{"compound": "surface-hydroxylated m-ZrO2(-111) (4.5 OH_br/nm²)", "system": "C atom (bonded to H and 2 C) of intact adsorbed acetylacetone (enol), surface coverage 0.75 nm⁻²", "method": "r²SCAN on r²SCAN+rVV10 geometries", "remark": "at best metastable, as a reacted form is lower; a bond of the surface opens", "ground-state Bader charge of C [e]": 0.12, "C Bader charge (core-hole state, incl. hole charge) [e]": -1.22, "ΔN_Bader of the adsorbate (core-hole state minus ground state, overestimates charge transfer)": 0.20}
{"compound": "process MoSCl(g) + e⁻ → MoS(g) + Cl⁺(g) + 2e⁻", "method": "CCSD(T)//ωB97X-D3(BJ)", "remark": "not checked against measurements; some of this molecule's thresholds have a large triples correction", "E_th (thermochemical, 0 K) [eV]": 17.39}
{"compound": "β-Si3N4(0001) surface with 6.0 OH/nm² and 6.0 NH/nm²", "system": "ordered monolayer of the silanetriol C2H8O3Si (O-H* + R-Si(OH)3 → O-Si(OH)2R* + H2O, R = ethyl), Γ = 2 molecules nm⁻², 1/cell", "method": "BEEF-vdW on rev-vdW-DF2 geometries", "remark": "not checked against measurements; the silanes aren't cross-linked", "ΔE_rxn per molecule (vs uncoated surface + gas, negative if favourable) [eV]": -0.64}
{"compound": "fluorine-modified amorphous HfO2 (bare starting surface, 2.5 substitutions/nm², each replacing one O with 2 F)", "system": "reaction O(surface) + F2(g) → 2 F(surface) + 1/2 O2(g), periodic surface cell, 1.20 nm² in area", "method": "r²SCAN+rVV10", "remark": "not checked against measurements; a rebuilt layer, which a real surface needn't reach; one patch of a glass that a learned potential made", "average reaction energy from zero to this coverage [eV]": -5.62}
{"compound": "the second transition state in the aqueous cleavage of the Si-O bond of Si(CH(CH3)2)(OH)2-OSiH3 (a cluster model of a low-k film or a silane's monolayer) by HF2⁻", "system": "3 further explicit waters, etchant at 1 mol/L, associative path; at this point: Si-O breaks and H transfer", "method": "ωB97M-V/SMD//B3LYP-D4", "Si-O Wiberg bond order (bond to the leaving group)": 0.38, "central Si atomic charge (IAO) [e]": 1.80, "IAO charge q(O) of the leaving atom [e]": -0.91}
{"compound": "isolated neutral Mn–Tc atom pair", "system": "most stable electronic state found", "method": "scalar-relativistic r²SCAN", "highest occupied molecular orbital energy at a separation of 2 Å [eV]": -3.55}
{"compound": "amorphous TiO2 with 4.1 OH per 100 Å² of surface", "system": "(1,3-cyclohexadiene)(p-cymene)ruthenium adsorbed, 1.46 nm² of surface per supercell", "method": "transition-state theory on r²SCAN+rVV10", "remark": "not checked against measurements; one patch of a glass that a learned potential made", "k_B T² d ln k_des/dT for molecular desorption at 250 °C [eV]": 1.16, "log10(ν_des / s⁻¹) for desorption of the intact molecule at 250 °C": 18.6, "lg(k_des/s⁻¹), molecular desorption, T = 150 °C": 4.7, "lg(k_des/s⁻¹), molecular desorption, T = 250 °C": 7.4, "lg(k_des/s⁻¹), molecular desorption, T = 350 °C": 9.2, "lg(k_des/s⁻¹), molecular desorption, T = 450 °C": 10.5}
{"compound": "dissociative attachment of a free electron to GeCl4 (gas phase, products GeCl3⁻ and Cl)", "method": "CCSD(T)//ωB97X-D3(BJ)", "remark": "not checked against measurements", "E_th (thermochemical, 0 K) [eV]": -0.01}
{"compound": "reaction Mo((CH3)3CN)2(N(CH3)2)2* + O* → Mo((CH3)3CN)2(CH3NCH2)(N(CH3)2)* + OH* on Mo(111)", "method": "harmonic transition-state theory on RPBE//rev-vdW-DF2", "log10 of the forward rate constant in site⁻¹ s⁻¹ at 200 °C and unit coverages": 8.4, "log10 of the forward rate constant in site⁻¹ s⁻¹ at 300 °C and unit coverages": 9.1, "log10 of the forward rate constant in site⁻¹ s⁻¹ at 400 °C and unit coverages": 9.6, "log10(k_rev/s⁻¹) at 300 °C, per site at unit coverages": 5.6}
{"compound": "amorphous gallium zinc oxide with an atomic Ga:Zn ratio of 5:1", "system": "O atom (bonded to 1 Ga and 3 Zn at 1.86 to 2.14 Å), quenched structure 2, no defects", "method": "r2SCAN", "remark": "such values missed their lab check; a learned potential made the glass", "¹⁷O C_Q [MHz]": 2.48, "quadrupole asymmetry parameter η": 0.69}
{"compound": "amorphous In-Ga-Zn oxide (In:Ga:Zn = 4:2:3)", "system": "O atom (bonded to 2 In and 2 Zn; 2.68 Å from the defect) at an O vacancy (charge +2; the missing O was bonded to 2 In and 1 Ga; nearest metals In at 2.3 Å, In at 2.3 Å, Ga at 2.4 Å, Zn at 2.6 Å and Zn at 3.4 Å)", "method": "r2SCAN", "remark": "such values missed their lab check; a learned potential made the glass; the sign means little, as η is near 1", "¹⁷O C_Q [MHz]": -2.89, "quadrupole asymmetry parameter η": 1}
{"compound": "AlCl3 on the pristine TiO2-terminated (001) surface of tetragonal SrTiO3", "system": "coverage 0.83 × 10¹⁴ cm⁻², molecular state", "method": "r²SCAN+rVV10", "remark": "partly dissociated, with a bond stretched by over 18%; the real surface's reconstruction is left out", "energy cost of deforming the surface to its adsorbed geometry [eV]": 2.65, "adsorbate contribution to the deformation energy [eV]": 3.90, "interaction energy of adsorbate and substrate frozen in their adsorbed geometries [eV]": -10.58, "non-local dispersion part of the adsorption energy [eV]": -0.48, "change in zero-point energy upon adsorption [eV]": 0.04, "highest harmonic vibrational frequency of the adsorbate [1/cm]": 547}
{"compound": "bare Ge(100), with buckled dimers (p(2×2))", "system": "Hf atom (in Cl3Hf; bonded to 3 Cl, and to 2 Ge of the surface) of the adsorbed product of the step HfCl4 → HfCl3* + Cl*, coverage 0.78 per nm²", "method": "PBEsol ΔSCF on r²SCAN+rVV10 geometries", "remark": "not checked against measurements; the product may have lower forms; less sure, as electrons probably drifted into a level that the hole pulls down; less sure for a transition metal in a compound", "E_B(Hf 4f7/2) − E_B(Hf 4f7/2 of Hf bonded to 4 Cl in gas-phase HfCl4) [eV]": -2.86}
{"compound": "Rh", "space_group": "Fm-3m", "system": "He bound to a monovacancy, He adjacent to 12 Rh", "method": "r2SCAN", "remark": "rough, from a coarse k-mesh", "relaxation volume [Å3]": -1.8}
{"compound": "gas-phase dissociative ionization e⁻ + Si(nPr)(OMe)2 → Si(nPr)(OMe)⁺ + OCH3 + 2 e⁻", "method": "CCSD(T)//ωB97X-D3(BJ)", "remark": "not checked against measurements", "E_th (thermochemical, 0 K) [eV]": 11.11}
{"compound": "CH3CH(CH2)NC(CH3)NCH(CH3)CH3 on the Al/Ni-terminated (110) surface of NiAl", "method": "RPBE//rev-vdW-DF2", "remark": "the same calculation in rev-vdW-DF2 missed its lab check", "ΔE_form with CH4, NH3 and H2 gases as the energy reference [eV]": 9.49}
{"compound": "isolated neutral Ti–Rb atom pair", "system": "lowest-lying state found, central collision (b = 0), energy in the centre-of-mass frame", "method": "scalar-relativistic MP2", "remark": "not checked against measurements", "minimum interatomic separation R_min in a collision at 10 eV [Å]": 1.675, "minimum interatomic separation R_min in a collision at 30 eV [Å]": 1.377, "minimum interatomic separation R_min in a collision at 100 eV [Å]": 1.067, "minimum interatomic separation R_min in a collision at 300 eV [Å]": 0.812, "minimum interatomic separation R_min in a collision at 1000 eV [Å]": 0.560}
{"compound": "Si-Ge bond breaking by F⁻(aq) in SiGe modeled as a SiH2(OH)-GeH3 cluster", "system": "microsolvated by 3 extra waters, 1 mol/L etchant, associative route", "method": "ωB97M-V/SMD//B3LYP-D4", "remark": "this method missed its lab check; the change with temperature is unreliable; rough, as its top isn't a saddle; ωB97M-V's barriers for Ge and SiGe are far above those from measured etch rates", "overall free-energy barrier ΔG‡ (80 °C, largest climb from the reactants or any earlier minimum) [kJ mol⁻¹]": 57.1, "base-10 logarithm of the per-bond Eyring rate in s⁻¹ at 80 °C and an etchant concentration of 1 mol L⁻¹": 4.4}
{"compound": "H-elimination step cyclo[C(CH3)(NCH3)N(CH3)SiH]* → cyclo[C(CH3)(NCH3)N(CH3)Si]* + H* on an Ir(111) slab", "method": "harmonic transition-state theory on rev-vdW-DF2", "remark": "this method missed its lab check on barriers; a bond is so stretched that an adsorbate may be little more than its pieces", "decadic logarithm of the forward rate coefficient in s⁻¹ at 200 °C": 9.0, "decadic logarithm of the forward rate coefficient in s⁻¹ at 300 °C": 9.7, "decadic logarithm of the forward rate coefficient in s⁻¹ at 400 °C": 10.3}
{"compound": "a-InGaZnO4 obtained at a quenching rate of 270 K ps⁻¹", "system": "O atom (bonded to 1 In and 2 Ga; 2.26 Å from the defect) at an O vacancy (charge 0; the missing O was bonded to 1 In, 1 Ga and 2 Zn; nearest metals Ga at 1.5 Å, Zn at 1.8 Å, In at 2.3 Å, Zn at 2.6 Å and Ga at 3.4 Å)", "method": "HSE06 on r²SCAN geometries", "remark": "such values missed their lab check; a learned potential made the glass; the structure isn't a minimum in HSE06; includes a lasting rearrangement of the glass; the sign means little, as η is near 1", "¹⁷O C_Q [MHz]": 5.57}
{"compound": "amorphous In-Ga-Zn oxide (In:Ga:Zn = 2:1:1)", "system": "Ga atom (bonded to 5 O; 2.60 Å from the defect) at interstitial H (charge -1; as a hydroxyl; nearest metals Ga at 2.4 Å, Zn at 2.6 Å, Ga at 2.6 Å, Ga at 2.6 Å and In at 2.9 Å)", "method": "HSE06 on r²SCAN geometries", "remark": "such values missed their lab check; a learned potential made the glass; the structure isn't a minimum in HSE06; metals trap two of the electrons, and in HSE06 such forms are almost never as stable as charge +1; includes a lasting rearrangement of the glass", "C_Q(⁷¹Ga) [MHz]": -5.3}
{"compound": "SiCl2I2 on Ni-terminated δ-Ni2Si(100), indexed with b < a < c", "method": "rev-vdW-DF2", "remark": "this method missed its lab check; some starts fell apart, so it may be short-lived", "adsorption energy ΔE_ads (exothermic negative) [eV]": -1.69, "E_f (vs. HCl(g), SiH4(g), HI(g), H2(g)) [eV]": -4.55}
{"compound": "Mg-doped wurtzite ZnO with Mg on 66.7% of cation sites", "system": "(0001) thin film, in-plane biaxial strain -3%, one Mg32Zn16O48 quasirandom supercell, homogeneous ferroelectric switching along the path through the planar h-BN-like configuration", "method": "r2SCAN", "P_sp (half the switching charge along c) [μC cm⁻²]": 92.0}
{"compound": "Si-substituted Al0.67Sc0.33N in the rocksalt structure (cation-site occupancy: 12.5% Si, 4.17% compensating vacancies)", "system": "stress-free, Al24Sc16Si6N48 SQS supercell, one configuration", "method": "r²SCAN+rVV10", "remark": "not checked against measurements", "a-axis length [Å]": 4.199}